Computed values

| Crystal | Case | Functional | Remark | Decimal log of the ratio of uptake rates on Ru(0001) and on OH-terminated Si3N4 at 150 °C | Decimal log of the ratio of uptake rates on Ru(0001) and on OH-terminated Si3N4 at 250 °C |
|---|---|---|---|---|---|
| clean Ru(0001) slab versus a β-Si3N4(0001) slab with mixed termination (6.0 OH + 6.0 NH per nm²) | initial uptake of tricarbonyl(trimethylenemethane)ruthenium after the inhibitor butanal (100 Pa; a layer with a one-molecule gap in each cell wherever it stays), p_precursor = 10 Pa | transition-state theory on r2SCAN+rVV10 (no better than guessing on published processes) | this method missed its lab check on sticking probabilities; first steps on ideal surfaces, not a film's selectivity; the slab has a lower form; this approach missed its lab check on selectivity; uptake on Ru(0001) is rough; uptake on hydroxylated Si3N4 may be too low | 14.4 | 12.9 |